Computed values

titanium nickel silicide TiNiSi2 in Pmn21, (100) facet, 5.7 Å slab by GGA-PBE -> average nearest-neighbour interatomic distance 2.417 Å, slab thickness between the outermost nuclei 4.099 Å, shortest interatomic contact 2.312 Å
TiCoCuAl in P4mm, (110) surface, 9.9 Å film by GGA-PBEsol -> average nearest-neighbour interatomic distance 2.437 Å, slab thickness between the outermost nuclei 8.199 Å, shortest interatomic contact 2.326 Å
bismuth gallium tantalum selenide BiGaTa2Se8 in P2, freestanding sheet, 2 layers thick by PBE+D3(BJ) -> average nearest-neighbour interatomic distance 2.498 Å, vertical height h between the lowest and highest atoms 9.261 Å, average layer-to-layer distance 5.950 Å
Cd2SeTe in R3m, (11-20) surface, 6.7 Å film by GGA-PBEsol -> average nearest-neighbour interatomic distance 2.633 Å, slab thickness between the outermost nuclei 4.999 Å, shortest interatomic contact 2.568 Å
NiSi in Pmmn, (100) surface, 7.4 Å film by GGA-PBEsol -> average nearest-neighbour interatomic distance 2.300 Å, slab thickness between the outermost nuclei 5.899 Å, shortest interatomic contact 2.255 Å
Ga3PAsSb (100) in Imm2, 8.1 Å slab by DFT-LDA -> average nearest-neighbour interatomic distance 2.406 Å, slab thickness between the outermost nuclei 6.646 Å, shortest interatomic contact 2.313 Å
NiAs-type CrSb (10-10) in P63/mmc, 13.7 Å slab by GGA-PBEsol -> average nearest-neighbour interatomic distance 2.679 Å, slab thickness between the outermost nuclei 12.53 Å, shortest interatomic contact 2.671 Å
B2 NiAl (110), 8.2 Å slab by GGA-PBE -> average nearest-neighbour interatomic distance 2.458 Å, slab thickness between the outermost nuclei 6.273 Å, shortest interatomic contact 2.416 Å